With HSE, we obtain for Na2KGe3S6 (P-1) a ΔH_f of -0.81 eV/atom.
With HSEsol, we obtain for ZnSiB2O6 (R-3) a ΔH_f of -2.46 eV/atom.
Calculations on WSc4Sr2Ba3O13 (P4/mmm) with r²SCAN yield a ΔH_f of -3.25 eV/atom.
Calculations on Mo3NaSe3 (P6_3/m) with r2SCAN+rVV10 yield a ΔH_f of -0.74 eV/atom.
Calculations on Hf2LiN3 (C2/m) with r2SCANh yield a ΔH_f of -1.75 eV/atom.
Calculations on GdLa23O32Cl8 (P4mm) with r²SCAN yield a ΔH_f of -3.55 eV/atom.
With r²SCAN, we obtain for HfMgRb2O2F4 (P4/mmm) a ΔH_f of -3.42 eV/atom.
With r²SCAN, we obtain for infinite-layer FeBaO2 a ΔH_f of -2.14 eV/atom.
With r2SCAN+rVV10, we obtain for Bi31GdO16Se32 (P4mm) a ΔH_f of -0.79 eV/atom.
Calculations on Al3Ru5 (Im-3m) with r²SCAN yield a ΔH_f of -0.46 eV/atom.
Calculations on Ir2Pb2O7 pyrochlore with r²SCAN yield a ΔH_f of -1.10 eV/atom.
Calculations on Ti3C2N (P-3m1) with r²SCAN yield a ΔH_f of -1.31 eV/atom.